Simulation summary

At the transition-state theory on optB88-vdW//r2SCAN+rVV10 level, the reaction O-H* + Hf(MeCp)2Me2 → O-Hf(MeCp)2Me* + CH4 (Hf(MeCp)2Me2 = dimethylbis(methylcyclopentadienyl)hafnium) at a full inhibitor layer of (dimethylamino)trimethylsilane (bound by SiMe3(NMe2) + H* → SiC3H9* + C2H7N; 2.8 per nm²), less one molecule per cell, on amorphous SiO2 with 4.1 OH per nm² (1.45 nm² cell, gas at 10 Pa) (remark: not checked against measurements; one patch of a glass that a learned potential made; the slab has a lower form; with estimated vibrations) shows a log10 of the site-normalised net rate (s⁻¹) at 150 °C, parallel reactions not considered of -3.0, a log10 of the site-normalised net rate (s⁻¹) at 250 °C, parallel reactions not considered of -2.9 and a log10 of the site-normalised net rate (s⁻¹) at 350 °C, parallel reactions not considered of -2.8.
According to transition-state theory on r2SCAN+rVV10, the reaction N-H* + Mo(NMe2)4 → N-Mo(NMe2)3* + HNMe2 (Mo(NMe2)4 = tetrakis(dimethylamido)molybdenum) on a-Si3N4 surface bearing 4.3 NH2 groups and 4.3 NH groups per nm² (1.16 nm² surface unit cell, gas-phase pressure of 10 Pa) (remark: this method missed its lab check on sticking probabilities; a structure isn't fully relaxed; its edge-sharing tetrahedra may be unusually reactive; one patch of a glass that a learned potential made; the adsorbed and transition states count from slightly different forms of the surface; the slab has a lower form) has a log10 of the site-normalised net rate (s⁻¹) at 150 °C, parallel reactions not considered of -1.3, a log10 of the site-normalised net rate (s⁻¹) at 250 °C, parallel reactions not considered of -1.6, a log10 of the site-normalised net rate (s⁻¹) at 350 °C, parallel reactions not considered of -1.8 and a log10 of the site-normalised net rate (s⁻¹) at 450 °C, parallel reactions not considered of -1.9.
According to transition-state theory on optB88-vdW//r2SCAN+rVV10, the reaction [C2H3O2]* + MoCl5 → Cl* + [C2H3O2]MoCl4* at a full inhibitor layer of acetic acid (bound by AcOH → C2H3O2* + ½ H2; 6.7 per nm²) on clean Cu(111) (1.48 nm² surface unit cell, gas-phase pressure of 10 Pa) (remark: not checked against measurements; a higher saddle may lie on the way; an unconfirmed saddle; the adsorbed precursor is ionized, so this holds only at about one per cell; the product can fall back, so it assumes a further step that takes 1 s; with estimated vibrations) has a log10 of the site-normalised net rate (s⁻¹) at 250 °C, parallel reactions not considered of -7.1, a log10 of the site-normalised net rate (s⁻¹) at 400 °C, parallel reactions not considered of -8.5 and a log10 of the site-normalised net rate (s⁻¹) at 550 °C, parallel reactions not considered of -9.4.
At the transition-state theory on rev-vdW-DF2//r2SCAN+rVV10 level, the reaction [C2H5O]* + Hf(NMe2)4 → NMe2* + [C2H5O]Hf(NMe2)3 (Hf(NMe2)4 = tetrakis(dimethylamido)hafnium) at a full inhibitor layer of ethanol (bound by EtOH + OH* → C2H5O* + H2O; 5.6 per nm²), less one molecule per cell, on Cu2O(100) with 5.6×10¹⁴ cm⁻² bridging OH (copper native oxide model) (1.43 nm² surface unit cell, gas-phase pressure of 10 Pa) (remark: not checked against measurements; from a constrained structure, not a true saddle; in the adsorbed product the ligand only bridges to the surface; other bonds change too; with estimated vibrations) shows a log10 of the site-normalised net rate (s⁻¹) at 150 °C, parallel reactions not considered of -33.3, a log10 of the site-normalised net rate (s⁻¹) at 250 °C, parallel reactions not considered of -28.2 and a log10 of the site-normalised net rate (s⁻¹) at 350 °C, parallel reactions not considered of -24.7.
According to transition-state theory on rev-vdW-DF2//r2SCAN+rVV10, the reaction [C5H14NSi]* + HfCl4 → Cl* + [C5H14NSi]HfCl3* at a full inhibitor layer of (dimethylamino)trimethylsilane (bound by SiMe3(NMe2) → SiC5H14N* + ½ H2; 1.9 per nm²) on clean Ru(0001) (1.57 nm² surface unit cell, gas-phase pressure of 10 Pa) (remark: not checked against measurements; the product can fall back, so it assumes a further step that takes 1 s; with estimated vibrations) has a log10 of the site-normalised net rate (s⁻¹) at 150 °C, parallel reactions not considered of -16.4, a log10 of the site-normalised net rate (s⁻¹) at 250 °C, parallel reactions not considered of -15.8 and a log10 of the site-normalised net rate (s⁻¹) at 350 °C, parallel reactions not considered of -15.4.
According to transition-state theory on optB88-vdW//r2SCAN+rVV10, the reaction C3H9OSi* + H2O → C3H10OSi + OH* at a full inhibitor layer of (diethylamino)trimethylsilane (bound by SiMe3(NEt2) + H* → SiC3H9* + C4H11N; 2.5 per nm²) on amorphous HfO2 with 6.7 OH per nm² (1.19 nm² cell, gas at 10 Pa) (remark: r2SCAN+rVV10 missed its lab check on layers' densities and losses; one patch of a glass that a learned potential made; the loss may only thin the layer) has a log10 of the site-normalised net rate (s⁻¹) at 150 °C, parallel reactions not considered of 0.1, a log10 of the site-normalised net rate (s⁻¹) at 250 °C, parallel reactions not considered of 0.2, a log10 of the site-normalised net rate (s⁻¹) at 350 °C, parallel reactions not considered of 0.3 and a log10 of the site-normalised net rate (s⁻¹) at 450 °C, parallel reactions not considered of 0.4.
According to transition-state theory on rev-vdW-DF2//r2SCAN+rVV10, the reaction O-H* + SiH2Cl2 → O-SiH2Cl* + HCl on amorphous Al2O3 with 7.2 OH/nm² (1.11 nm² surface unit cell, gas-phase pressure of 10 Pa) (remark: this method missed its lab check on sticking probabilities; includes a surface proton's move; one patch of a glass that a learned potential made; other bonds change too; the saddle covers only part of the step; the slab has a lower form) has a log10 of the site-normalised net rate (s⁻¹) at 150 °C, parallel reactions not considered of 4.4, a log10 of the site-normalised net rate (s⁻¹) at 250 °C, parallel reactions not considered of 4.3, a log10 of the site-normalised net rate (s⁻¹) at 350 °C, parallel reactions not considered of 4.1 and a log10 of the site-normalised net rate (s⁻¹) at 450 °C, parallel reactions not considered of 3.6.
At the transition-state theory on rev-vdW-DF2//r2SCAN+rVV10 level, the reaction Hf(NMe2)4 → Hf(NMe2)3* + NMe2* (Hf(NMe2)4 = tetrakis(dimethylamido)hafnium) at a full inhibitor layer of benzotriazole (bound by benzotriazole → C6H5N3*; 2.0 per nm²) on clean W(110) (1.48 nm² surface unit cell, gas-phase pressure of 10 Pa) (remark: not checked against measurements; with estimated vibrations) shows a log10 of the site-normalised net rate (s⁻¹) at 150 °C, parallel reactions not considered of -18.6, a log10 of the site-normalised net rate (s⁻¹) at 250 °C, parallel reactions not considered of -16.4 and a log10 of the site-normalised net rate (s⁻¹) at 350 °C, parallel reactions not considered of -14.9.
According to transition-state theory on optB88-vdW//r2SCAN+rVV10, the reaction O-H* + MoOCl4 → O-MoOCl3* + HCl on a-Si2N2O with NH2, OH and NH surface densities of 1.7, 3.4 and 3.4 nm⁻² (1.18 nm² surface unit cell, gas-phase pressure of 10 Pa) (remark: r2SCAN+rVV10 missed its lab check on sticking probabilities; its edge-sharing tetrahedra may be unusually reactive; one patch of a glass that a learned potential made; the adsorbed by-product has given its proton to another atom; the slab has a lower form) has a log10 of the site-normalised net rate (s⁻¹) at 150 °C, parallel reactions not considered of 4.2, a log10 of the site-normalised net rate (s⁻¹) at 250 °C, parallel reactions not considered of 4.2, a log10 of the site-normalised net rate (s⁻¹) at 350 °C, parallel reactions not considered of 4.0 and a log10 of the site-normalised net rate (s⁻¹) at 450 °C, parallel reactions not considered of 3.7.
According to transition-state theory on HSE06-D3(BJ)//r2SCAN+rVV10, the reaction Si-H* + MoCp2H2 → Si-MoH(C5H5)2* + H2 (MoCp2H2 = bis(cyclopentadienyl)dihydridomolybdenum) on Si(100)-(2×1), with one H on each dimer atom (1.18 nm² cell, gas at 10 Pa) (remark: r2SCAN+rVV10 missed its lab check on sticking probabilities; with estimated vibrations) has a log10 of the site-normalised net rate (s⁻¹) at 150 °C, parallel reactions not considered of -12.2, a log10 of the site-normalised net rate (s⁻¹) at 250 °C, parallel reactions not considered of -10.0, a log10 of the site-normalised net rate (s⁻¹) at 350 °C, parallel reactions not considered of -8.5 and a log10 of the site-normalised net rate (s⁻¹) at 450 °C, parallel reactions not considered of -7.4.
According to transition-state theory on rev-vdW-DF2//r2SCAN+rVV10, the reaction APTES → C9H22NO3Si* + H* (by C-H scission, with the H going to the surface's N; APTES = (3-aminopropyl)triethoxysilane) on bare TiN(100) (1.16 nm² cell, gas at 10 Pa) (remark: this method missed its lab check on sticking probabilities; crowded by its periodic images; the product can fall back, so it assumes a further step that takes 1 s; with estimated vibrations) has a log10 of the site-normalised net rate (s⁻¹) at 150 °C, parallel reactions not considered of -9.2, a log10 of the site-normalised net rate (s⁻¹) at 250 °C, parallel reactions not considered of -7.0, a log10 of the site-normalised net rate (s⁻¹) at 350 °C, parallel reactions not considered of -5.5 and a log10 of the site-normalised net rate (s⁻¹) at 450 °C, parallel reactions not considered of -5.9.
According to transition-state theory on optB88-vdW//r2SCAN+rVV10, the reaction SiMe2(NMe2)2 → SiMe2(NMe2)* + NMe2* (SiMe2(NMe2)2 = bis(dimethylamino)dimethylsilane) on clean Mo(110) (1.12 nm² surface unit cell, gas-phase pressure of 10 Pa) (remark: r2SCAN+rVV10 missed its lab check on sticking probabilities; crowded by its periodic images; the product can fall back, so it assumes a further step that takes 1 s) has a log10 of the site-normalised net rate (s⁻¹) at 150 °C, parallel reactions not considered of 4.3, a log10 of the site-normalised net rate (s⁻¹) at 250 °C, parallel reactions not considered of 4.0, a log10 of the site-normalised net rate (s⁻¹) at 350 °C, parallel reactions not considered of 0.9 and a log10 of the site-normalised net rate (s⁻¹) at 450 °C, parallel reactions not considered of -1.5.
According to transition-state theory on ωB97M-V//r2SCAN+rVV10, the reaction Ru(tmm)(CO)3 → Ru(tmm)(CO)2* + CO (Ru(tmm)(CO)3 = tricarbonyl(trimethylenemethane)ruthenium) at a full inhibitor layer of acetylacetone (enol) (bound by Hacac + OH* → C5H7O2* + H2O; 3.0 per nm²) on hydroxylated monoclinic ZrO2(-111) with 4.5 bridging OH nm⁻² (1.33 nm² surface unit cell, gas-phase pressure of 10 Pa) (remark: not checked against measurements; from a constrained structure, not a true saddle; the final products' energy is unknown; with estimated vibrations) has a log10 of the site-normalised net rate (s⁻¹) at 150 °C, parallel reactions not considered of -43.9, a log10 of the site-normalised net rate (s⁻¹) at 250 °C, parallel reactions not considered of -35.7 and a log10 of the site-normalised net rate (s⁻¹) at 350 °C, parallel reactions not considered of -30.0.